DFT results

According to DFT-HSE06, Si on O's site in amorphous Zr2Al2O7 (mean over sites) (remark: this method failed its lab check; a learned potential made the glass; only 3 of 6 sites gave a value) has an effective correlation energy U (charge 0) of 1.19 eV. At the r2SCAN+rVV10 level, amorphous Sb29Ge21In10Se40 (remark: a learned potential made the glass) shows a density of 5.44 g/cm³. According to DFT-HSE06, a Ce dopant on a Zr site in amorphous zirconium-oxygen (33.3 at.% Zr and 66.7 at.% O) (averaged over sites) (remark: this method missed its lab check; a learned potential made the glass) has a vertical level above valence band (charge 0 to -1) of 4.19 eV, a vertical level below conduction band (charge 0 to -1) of 1.02 eV, a vertical level above valence band (charge -1 to 0) of 1.92 eV and a vertical level below conduction band (charge -1 to 0) of 3.28 eV. At the r2SCAN+rVV10 level, a-Te0.66As0.34 (remark: a learned potential made the glass) shows a harmonic heat capacity (100 K) of 0.182 J/(g K), a harmonic heat capacity (150 K) of 0.204 J/(g K), a harmonic heat capacity (200 K) of 0.213 J/(g K), a harmonic heat capacity (250 K) of 0.218 J/(g K), a harmonic heat capacity (300 K) of 0.221 J/(g K) and a harmonic heat capacity (400 K) of 0.224 J/(g K). According to DFT-r2SCAN, a-W0.56N0.39Zr0.05 (remark: a learned potential made the glass) has a density of 14.2 g/cm³. According to r2SCAN with HSE06's shift, a-Se0.68In0.19Ge0.13 (remark: a learned potential made the glass) has a refractive index at 1550 nm of 2.669. At the r2SCAN with HSE06's shift level, amorphous Ti61Hf32Al7 oxide (remark: a learned potential made the glass) shows a theoretical Tauc gap of 4.135 eV and a refractive index at 633 nm of 2.270. According to r2SCAN+rVV10, a-SiNH (atomic ratio Si:N:H = 32:38:30, ρ = 2.261 g/cm³) (remark: a learned potential made the glass) has a harmonic heat capacity (500 K) of 1.17 J/(g K) and a harmonic heat capacity (600 K) of 1.27 J/(g K). According to r2SCAN+rVV10, amorphous silicon boron oxynitride (Si0.69B0.31O0.828N0.678) (remark: a learned potential made the glass) has a mean Born charge (B) of 2.03 e, a mean Born charge (N) of -2.06 e, a mean Born charge (O) of -1.75 e and a mean Born charge (Si) of 3.24 e. At the r2SCAN+rVV10 level, amorphous zinc tin indium oxide (Sn/(Zn+Sn+In) = 0.37, In/(Zn+Sn+In) = 0.25) (remark: a learned potential made the glass) shows a harmonic heat capacity (500 K) of 0.464 J/(g K) and a harmonic heat capacity (600 K) of 0.478 J/(g K). According to DFT-HSE06, a Pd dopant on a Si site in a-Si3N4 (averaged over sites) (remark: this method failed its lab check in oxides; a learned potential made the glass) has a transition level above valence band (0/-1) of 1.19 eV, a transition level below conduction band (0/-1) of 3.01 eV, a transition level above valence band (-1/-2) of 1.92 eV, a transition level below conduction band (-1/-2) of 2.29 eV, a transition level above valence band (-2/-3) of 3.14 eV and a transition level below conduction band (-2/-3) of 1.07 eV. According to a learned potential, amorphous silicon tantalum aluminum oxynitride (Si0.74Ta0.19Al0.07O1.14N0.614) has a density of 3.748 g/cm³, a number density of 74.093 atoms/nm³ and a mean coordination of the cations of 4.188. According to r2SCAN+rVV10, amorphous tin indium oxide (In/(Sn+In) = 0.47) (remark: a learned potential made the glass; this method failed its lab check; its conductivities tend to be low) has a Allen-Feldman thermal conductivity (600 K) of 0.924 W/(m K). According to r2SCAN with HSE06's shift, amorphous Zn51Sn49 oxide (remark: a learned potential made the glass) has a refractive index at 633 nm of 2.059. At the DFT-r2SCAN level, amorphous Fe0.63Co0.26P0.11 alloy (remark: a learned potential made the glass) shows a density of 7.639 g/cm³, a mean coordination of 12.505, a mean bond length of 2.561 Å and a formation energy of -0.034 eV/atom. At the r2SCAN+rVV10 level, a-Ta0.48Ti0.27La0.25Ox (remark: a learned potential made the glass) shows a Cahill-Pohl minimum thermal conductivity at 300 K of 0.80 W/(m K), a Cahill-Pohl minimum thermal conductivity at high temperature of 0.86 W/(m K), a longitudinal speed of sound of 4.32 km/s and a transverse speed of sound of 2.26 km/s. According to r2SCAN+rVV10, a-CH (atomic ratio C:H = 73:27, ρ = 2.692 g/cm³) (remark: a learned potential made the glass; the glass is under strong stress; this method failed its lab check; its conductivities tend to be low) has a Allen-Feldman thermal conductivity (600 K) of 2.92 W/(m K). At the r2SCAN+rVV10 level, amorphous Si67H22C11 at 1.996 g/cm³ (remark: a learned potential made the glass) shows a Young's modulus of 82.864 GPa, a mean bond length of 2.274 Å, a formation energy of 0.222 eV/atom and a pressure of -1.792 GPa. According to r2SCAN+rVV10, amorphous Si79N16H5 at 2.418 g/cm³ (remark: a learned potential made the glass) has a Young's modulus of 124.109 GPa, a mean coordination of 3.829, a mean bond length of 2.201 Å, a formation energy of -0.051 eV/atom and a pressure of 0.165 GPa. According to r2SCAN+rVV10, amorphous silicon oxynitride (SiO1.333N0.444) (remark: a learned potential made the glass; the cells have voids) has a harmonic heat capacity (500 K) of 0.966 J/(g K) and a harmonic heat capacity (600 K) of 1.03 J/(g K). According to r2SCAN with HSE06's shift, amorphous zirconium titanium oxide (Ti/(Zr+Ti) = 0.15) (remark: a learned potential made the glass) has a theoretical Tauc gap of 4.462 eV and a refractive index at 633 nm of 2.236. At the r2SCAN+rVV10 level, a-SnGeOx (Sn:Ge = 72:28) (remark: a learned potential made the glass) shows a density of 5.843 g/cm³, a Young's modulus of 111.482 GPa, a mean coordination of the cations of 5.430, a mean bond length of 2.001 Å and a formation energy of -1.701 eV/atom. According to r2SCAN+rVV10, a-Si0.39Al0.36B0.25Ox (remark: a learned potential made the glass) has a density of 2.336 g/cm³, a Young's modulus of 65.376 GPa, a mean coordination of the cations of 3.848, a mean bond length of 1.636 Å and a formation energy of -2.909 eV/atom. At the r2SCAN with HSE06's shift level, a-Se0.78Ge0.11Sb0.11 (remark: a learned potential made the glass) shows a refractive index at 1550 nm of 2.794.